According to r²SCAN, CuAl3As2Se2 (space group P-4m2) has a mean Bader charge on copper atoms of 0.41 e, a mean Bader charge on aluminum atoms of 2.13 e, a mean Bader charge on arsenic atoms of -2.09 e and a mean Bader charge on selenium atoms of -1.30 e. According to r²SCAN, MgCo4P2 (space group P42/mnm) has an ε2^inter(0.5 eV) of 61, an ε2^inter(0.75 eV) of 51, an ε2^inter(1 eV) of 40, an ε2^inter(1.25 eV) of 38, an ε2^inter(1.5 eV) of 35 and an ε2^inter(2 eV) of 21. At the HSE level, Au2AlTe3 (space group Cc) shows a calculated band gap with SOC of 0.00 eV. At the r²SCAN level, Hf2TiZn (space group P4/mmm) shows a magnitude of the Ti quadrupole coupling constant of 17.6 MHz, a highest nuclear quadrupole resonance frequency of titanium of 3.78 MHz, a principal EFG component Vzz at the Zn site of -1.64 ×10²¹ V/m², an electric field gradient asymmetry η at the zinc nucleus of 0.00, a magnitude of the Zn quadrupole coupling constant of 4.85 MHz and a highest nuclear quadrupole resonance frequency of zinc of 1.46 MHz. According to r²SCAN+U, Ti2VO6 (space group P4_2/mnm) has a magnetic moment of 0.0 μB/atom. According to r²SCAN+U, BiCoRhO6 (space group P312) has a magnitude of the Co quadrupole coupling constant of 1.25 MHz, a highest nuclear quadrupole resonance frequency of cobalt of 0.268 MHz, a principal EFG component Vzz at the Rh site of -0.40 ×10²¹ V/m², an electric field gradient asymmetry η at the rhodium nucleus of 0.00, a principal EFG component Vzz at the O site of -9.03 ×10²¹ V/m² and an electric field gradient asymmetry η at the oxygen nucleus of 0.63. According to r²SCAN, La3Ru2Cu (space group P4/mmm) has a maximum ρλ over the transport axes of 25.0 ×10⁻¹⁶ Ω m². According to r²SCAN+U, K3MgTi7O16 (space group P1) has a formation energy per atom of -3.1 eV per atom. According to r²SCAN, Ti3Mo2Pt (space group Cmmm) has an ε2^inter(0.5 eV) of 94, an ε2^inter(0.75 eV) of 63, an ε2^inter(1 eV) of 61, an ε2^inter(1.25 eV) of 46, an ε2^inter(1.5 eV) of 32 and an ε2^inter(2 eV) of 25. At the r²SCAN shifted to the HSE06 gap level, YSbO4 (space group P2_1/c) shows a refractive index n (λ → ∞) of 1.94, an ε∞ of 3.75, a refractive index at 589 nm of 1.97, a static electronic birefringence of 0.043, a 589 nm birefringence of 0.044 and a Vd of 41. At the r²SCAN level, TiNbSn2Sb2 (space group P4mm) shows a real part of the dielectric function at 633 nm of 19 and an imaginary relative permittivity (2nk) at 633 nm of 23. At the r²SCAN level, CrAmOS2 (space group C2/m) shows an electron effective mass me* along the b direction of 4.7 m0, an electron effective mass me* at 7° to [101] of 8.2 m0 and an electron effective mass me* at 27° to [10−1] of 24 m0. According to r²SCAN+rVV10, K2GaSbBr6 (space group R3) has an atomic volume of 35 Å3/atom. At the r²SCAN+SOC level, K6U5O15(AsO4)2 (space group P2_1/c) shows a r2SCAN+SOC band gap of 1.75 eV. According to r²SCAN, Sc2CuGa2 (space group C2/m) has a small-sphere absorption in water over the 400–700 nm range of 21 μm²/μm³ and a small-sphere absorption in water over the 700–1350 nm range of 6.0 μm²/μm³. According to r²SCAN, Ba3PtAg2 (space group P2/m) has a small-sphere absorption in water over the 400–700 nm range of 27 μm²/μm³ and a small-sphere absorption in water over the 700–1350 nm range of 11 μm²/μm³.